{"formula": "InMoSbO6", "sg": "P42nm, No. 102", "xc": "r2SCAN", "maximum integrated spin magnetization within an atomic sphere [μB]": 1.06, "energy by which the best altermagnetic configuration is favored over the best non-altermagnetic one [meV per magnetic atom]": -1.2}
{"formula": "Cu2Au4Ge", "sg": "Cmmm, No. 65", "xc": "r2SCAN", "unscreened plasma energy of the conduction electrons [eV]": 5.85, "smallest eigenvalue of the unscreened plasma frequency tensor [eV]": 4.73, "plasmonic figure of merit −ε′/ε″ at 633 nm": 0.78, "solar absorptance of an opaque sample [%]": 29, "luminous transmittance of a 10 nm thick film [%]": 29, "spectral width of the hyperbolic regime [eV]": 0.00}
{"formula": "Mo4Cr3", "sg": "I4/mmm, No. 139", "xc": "r2SCAN", "G [GPa]": 114, "Young's modulus of elasticity [GPa]": 283, "Poisson ratio (ν)": 0.24, "crystallographic density Dx [g/cm3]": 8.88, "bulk modulus B [GPa]": 181, "A^U": 0.46}
{"formula": "SnAsSe4", "sg": "C2/m, No. 12", "xc": "r²SCAN+rVV10", "Im ε_inter at ħω = 0.5 eV": 2.6, "Im ε_inter at ħω = 0.75 eV": 6.6, "Im ε_inter at ħω = 1 eV": 7.4, "Im ε_inter at ħω = 1.25 eV": 6.4, "Im ε_inter at ħω = 1.5 eV": 7.6, "Im ε_inter at ħω = 2 eV": 4.9}
{"formula": "Nb2RhIr9", "sg": "P4/mmm, No. 123", "xc": "r2SCAN", "4d-projected electron count per Nb site in the occupied bands": 4.1, "niobium 4d band centre (filled states only, Fermi level at zero) [eV]": -3.75, "4d-projected electron count per Rh site in the occupied bands": 8.2, "rhodium 4d band centre (filled states only, Fermi level at zero) [eV]": -3.15, "5d-projected electron count per Ir site in the occupied bands": 7.8, "iridium 5d band centre (filled states only, Fermi level at zero) [eV]": -3.64}
{"formula": "Rb5TlI6", "sg": "C2/m, No. 12", "xc": "r²SCAN+rVV10", "4p-projected electron count per Rb site in the occupied bands": 6.0, "centroid of the occupied Rb 4p PDOS (E_VBM = 0) [eV]": -9.76, "6s-projected electron count per Tl site in the occupied bands": 2.0, "centroid of the occupied Tl 6s PDOS (E_VBM = 0) [eV]": -3.58, "6p-projected electron count per Tl site in the occupied bands": 0.9, "5p-projected electron count per I site in the occupied bands": 5.7}
{"formula": "ScPdAu6", "sg": "C2/m, No. 12", "xc": "r2SCAN", "Vzz at the Sc nucleus [×10²¹ V/m²]": 0.80, "electric field gradient asymmetry η at the scandium nucleus": 0.56, "absolute value of the nuclear quadrupole coupling constant of scandium [MHz]": 4.26, "highest NQR transition frequency for Sc [MHz]": 0.884, "Vzz at the Pd nucleus [×10²¹ V/m²]": -1.67, "electric field gradient asymmetry η at the palladium nucleus": 0.69}
{"formula": "Ru2TiGa", "sg": "P4/mmm, No. 123", "xc": "r2SCAN", "Im ε_inter at ħω = 3 eV": 25, "Im ε_inter at ħω = 5 eV": 11}
{"formula": "Y2MgCu2", "sg": "Immm", "xc": "r2SCAN", "ħω_p [eV]": 4.35, "√⟨v_F²⟩ [×10⁵ m/s]": 5.00, "resistivity–mean free path product (ρλ) [×10⁻¹⁶ Ω m²]": 13.9, "smallest intraband plasma frequency [eV]": 3.04, "ωp,max [eV]": 4.98, "product of resistivity and electron mean free path along the most favourable axis [×10⁻¹⁶ Ω m²]": 11.2}
{"formula": "V3OF11", "sg": "P1, No. 1", "xc": "r²SCAN+U+rVV10", "volume [Å³ per atom]": 11.9}
{"formula": "K2CeI4Cl2", "sg": "C2/m", "xc": "r²SCAN+rVV10", "absolute value of the nuclear quadrupole coupling constant of chlorine [MHz]": 3.62, "highest NQR transition frequency for Cl [MHz]": 1.82}
{"formula": "iron(III) titanate", "sg": "C2/c, No. 15", "xc": "r²SCAN+U", "me* (DOS) [m_0]": 5.5, "Nc at room temperature [cm⁻³]": 3.2e+20, "ΔE to next CB (same spin) [eV]": 0.01, "mh* [m_0]": 2.4, "density of states effective mass of holes [m_0]": 3.2, "hole effective density of states (Nv) at room temperature [cm⁻³]": 1.4e+20}